First-principles data

[r2SCAN0] triclinic FeTi₂O₅ (ferrous dititanate) (P1̄, #2), V(O)⁰ defect (next to 1 Fe and 3 Ti), 32-atom cell: computed widest gap in the density of states around E_F = 2.555 eV, computed HOMO-LUMO energy gap ΔE_HL = 2.555 eV, net spin magnetisation per cell = 0.000 μ_B, max. atomic spin moment m_s = 3.642 μ_B
[DD-RSH-CAM] orthorhombic yttrium monoaluminate, B(Al) defect, 1 in 8: computed widest gap in the density of states around E_F = 8.748 eV, computed HOMO-LUMO energy gap ΔE_HL = 8.748 eV
[HSE] rhombohedral ordered Cd₀.₅Zn₀.₅Se₀.₇₅Te₀.₂₅ (R3m, #160): computed widest gap in the density of states around E_F = 1.361 eV, computed HOMO-LUMO energy gap ΔE_HL = 1.361 eV
[LDA] CsYZnTe3 (Cmcm), Ga substituting for Zn, 1 in 6: computed widest gap in the density of states around E_F = 0.991 eV, computed HOMO-LUMO energy gap ΔE_HL = 0.000 eV
[r²SCAN] orthorhombic ordered Ga₀.₅Al₀.₅P₀.₂₅As₀.₇₅ (Pmm2, #25), Sb(As) defect (site 1 of 2), 1 in 12: computed widest gap in the density of states around E_F = 1.395 eV, computed HOMO-LUMO energy gap ΔE_HL = 1.395 eV
[rVV10] NbOBrI2 (C2/m): computed widest gap in the density of states around E_F = 0.631 eV, computed HOMO-LUMO energy gap ΔE_HL = 0.631 eV
[HSE] rhombohedral KNa₂YCl₆ (R3, #146), Te(Cl) defect (site 1 of 2), 1 in 18: computed widest gap in the density of states around E_F = 2.940 eV, computed HOMO-LUMO energy gap ΔE_HL = 1.478 eV, net spin magnetisation per cell = 1 μ_B, max. atomic spin moment m_s = 0.649 μ_B
[r²SCAN] monoclinic Zn₃S₂Se (P2₁, #4): computed widest gap in the density of states around E_F = 2.344 eV, computed HOMO-LUMO energy gap ΔE_HL = 2.344 eV
[PBE0-1/3] triclinic H₄MnPO₅F (P1̄, #2), V(O)⁰ defect (site 2 of 5), 24-atom cell: computed widest gap in the density of states around E_F = 6.448 eV, computed HOMO-LUMO energy gap ΔE_HL = 6.448 eV, net spin magnetisation per cell = 10 μ_B, max. atomic spin moment m_s = 4.632 μ_B
[HSE] BaAg2Te2 (Pnma), Sb substituting for Te (site 2 of 2), 1 in 16: computed widest gap in the density of states around E_F = 1.195 eV, computed HOMO-LUMO energy gap ΔE_HL = 0.000 eV
[HSE] Fr2MgS2 (Ibam), Te substituting for S, 1 in 12: computed widest gap in the density of states around E_F = 2.990 eV, computed HOMO-LUMO energy gap ΔE_HL = 2.990 eV
[r2SCANh] tetragonal ordered Mg₀.₅Zn₀.₅S (P4̄m2, #115), Sb(S) defect, 1 in 16 (remark: doubtful): computed widest gap in the density of states around E_F = 1.350 eV
[HSEsol] monoclinic ZrCl₂I₂ (P2/c, #13), Cuᵢ⁰ defect, 30-atom cell (remark: doubtful: the run may have ended in a false, metastable or unconverged electronic or spin state): computed widest gap in the density of states around E_F = 1.168 eV, max. atomic spin moment m_s = 0.640 μ_B
[HSE] orthorhombic Na₂CdBr₄ (Cmmm, #65), Cdᵢ⁰ defect, 28-atom cell: computed widest gap in the density of states around E_F = 2.633 eV, computed HOMO-LUMO energy gap ΔE_HL = 1.425 eV
[HSE] cubic In₆Ga₂PtO₈ (Fm3̄m, #225), Tl(In) defect, 1 in 12: computed widest gap in the density of states around E_F = 1.420 eV, computed HOMO-LUMO energy gap ΔE_HL = 1.420 eV
[HISS] M-type lutetium orthotantalate (C2/c, #15), Mn(Ta) defect, 1 in 4: computed widest gap in the density of states around E_F = 3.449 eV, computed HOMO-LUMO energy gap ΔE_HL = 3.449 eV, net spin magnetisation per cell = 2 μ_B, max. atomic spin moment m_s = 1.890 μ_B